First-principles data

Within r²SCAN, strontium monosilicide (Pnma) is found to have a DOS near EF (about ±0.2 eV) of 0.251 states/eV per atom. Within SG4, Pd2Sn3 (P-3m1) is found to have a DOS near EF (about ±0.2 eV) of 0.458 states/eV per atom. Ti₂InN (R3̄m) (on the lattice of Hf2InN) was studied in HSE12s, where its DOS near EF (about ±0.2 eV) equals 0.496 states/eV per atom and its mean magnitude of the group velocity on the Fermi surface equals 3.497 10⁵ m/s. ScPt₂Zn (I4/mmm) (-0.75% uniaxial strain along [100]) was studied in HISS, where its DOS near EF (about ±0.2 eV) equals 0.223 states/eV per atom, its mean magnitude of the group velocity on the Fermi surface equals 9.603 10⁵ m/s, its E_strain equals 0.411 meV atom⁻¹ and its uniaxial stress (tension positive) equals -1.083 GPa. HfZrNbTe6 (P3m1) (+1.6% biaxial strain in the (0001) plane) was studied in vdW-DF3-opt2, where its DOS near EF (about ±0.2 eV) equals 0.496 states/eV per atom. Within BEEF-vdW, TiCu₅ (Cmmm) is found to have a DOS near EF (about ±0.2 eV) of 0.827 states/eV per atom. MgAuIn (F4̄3m) was studied in GGA-PBEsol, where its DOS near EF (about ±0.2 eV) equals 0.390 states/eV per atom, its mean magnitude of the group velocity on the Fermi surface equals 10.80 10⁵ m/s, its GH equals 21.97 GPa, its polycrystalline Young's modulus (Hill) equals 59.94 GPa, its C11 equals 101.0 GPa and its C12 equals 59.86 GPa. Mg₂Co₃As (R3̄m) was studied in MS-PBEl, where its DOS near EF (about ±0.2 eV) equals 0.324 states/eV per atom, its spin polarization near the Fermi level equals 6.05 % and its maximum atom-resolved spin moment equals 0.833 μ_B. Ti₅Te (Cmmm) (at 4 GPa) was studied in SG4, where its DOS near EF (about ±0.2 eV) equals 1.311 states/eV per atom. VNi5 (C2/m) (+1.5% uniaxial strain along [001], other dimensions held) was studied in OFR2, where its DOS near EF (about ±0.2 eV) equals 1.052 states/eV per atom. AgMn₂GaTe₄ (I4̄2m) was studied in GGA-PBEsol (remark: not the ground state), where its DOS near EF (about ±0.2 eV) equals 0.197 states/eV per atom, its spin polarization near the Fermi level equals -11.65 % and its maximum atom-resolved spin moment equals 4.285 μ_B. Within LDA (VWN), W₃Ti (Pm3̄n) is found to have a DOS near EF (about ±0.2 eV) of 1.053 states/eV per atom. Ti2HfNbRu4 (P4/mmm) was studied in GGA-PBEsol, where its DOS near EF (about ±0.2 eV) equals 0.543 states/eV per atom, its GH equals 99.54 GPa, its polycrystalline Young's modulus (Hill) equals 261.3 GPa, its C11 equals 360.9 GPa, its C12 equals 188.5 GPa and its C13 equals 149.3 GPa. Within r²SCAN, Rh₂Zn₄GeSi (P6̄m2) is found to have a DOS near EF (about ±0.2 eV) of 0.185 states/eV per atom. Within BLYP, ZnPt₂In (Pmm2) (on the lattice of MgPt2In) is found to have a DOS near EF (about ±0.2 eV) of 0.317 states/eV per atom and a mean magnitude of the group velocity on the Fermi surface of 9.772 10⁵ m/s. Sc₂RuAl (Fm3̄m) was studied in HSE, where its DOS near EF (about ±0.2 eV) equals 0.468 states/eV per atom and its mean magnitude of the group velocity on the Fermi surface equals 5.197 10⁵ m/s.